First-principles data

crystal, space group, system, theory, remark, result
ScCoH3, Cmcm, -, DFT-PBEsol, -, volume 7.5 Å³ per atom
LiAuHg4In2S8, Pm, -, DFT-HSE06, -, mean distance from Li to its 4 nearest neighbours 2.472 Å; mean distance from Au to its 4 nearest neighbours 2.719 Å
Ru4IrNi2, P3m1, -, LDA (VWN), -, density of states within about 0.4 eV of the Fermi level 1.156 states/eV per atom
YAuCuSi2, -, "(100) thin film, ≈10-Å-thick layer", DFT-r2SCAN, -, density of states within about 0.2 eV of the Fermi level 0.361 states/eV per atom
Mo2S3Te, P-3m1, "Se substituting for Te, 1 in 6", evGW0@r²SCAN, -, theoretical widest gap near the Fermi level 0.624 eV; theoretical gap between filled and empty levels 0.624 eV
WAs2, C2/m, -, HSE12, -, density of states within about 0.4 eV of the Fermi level 0.253 states/eV per atom
Ti4Nb3Pd, Pmmm, "neutral Pd-on-Nb antisite (site 1 of 2), 32-atom cell", DFT-r2SCAN, -, mean outward shift of the defect site's first shell of neighbours -0.046 Å; largest shift of a host atom 0.074 Å
(010)-oriented MgZr3Pt2PdAl2 surface, Amm2, film thickness 12.4 Å, BEEF-vdW, -, surface energy 2.00 J/m²
(100)-oriented NiCu2Al surface, I4/mmm, film thickness 5.3 Å, DFT-PBEsol, -, work function 4.64 eV
KRbU2O6, Fm-3m, -, SevenNet-l3i5 (machine-learned potential), -, volume 16.4 Å³ per atom
SrCaAg2As2, P-3m1, "(11-20) surface, 11.1 Å film", DFT-r2SCAN, -, surface energy 0.83 J/m²
YIrO4, P2_1/c, "substitutional S on the O site (SO) (site 1 of 4), substituted fraction x = 1/32", DFT-r2SCAN, -, substitution energy 3.00 eV
AgAuTe, C2/m, -, PET-OMat-S (machine-learned potential), doubtful: it relaxed to a cell whose proportions differ from the given one's by over 8%, bulk modulus 20 GPa
(100)-oriented Pb3S2Se surface, Immm, film thickness 4.2 Å, DFT (LDA), -, electron affinity 3.46 eV
ordered Sr0.5Ca0.5Mg2Pt, Pm, -, DFT-HSE06, -, theoretical band gap 0.00 eV
HfNi2Si2, I4/mmm, "substitutional Bi on the Hf site (BiHf), substituted fraction x = 1/5", DFT-PBEsol, -, density of states within about 0.4 eV of the Fermi level 0.507 states/eV per atom